{"compound": "Ca2GaSi2", "space_group": "C2/m", "method": "r2SCAN", "N(E_F) [per eV per atom]": 0.39}
{"compound": "9R Na", "space_group": "R-3m", "method": "r2SCAN", "N(E_F) [per eV per atom]": 0.45}
{"compound": "monoclinic La2AlSn", "space_group": "#11", "method": "r2SCAN", "N(E_F) [per eV per atom]": 0.44}
{"compound": "orthorhombic Y2Ag2Sn3", "space_group": "#63", "method": "r2SCAN", "N(E_F) [per eV per atom]": 0.27}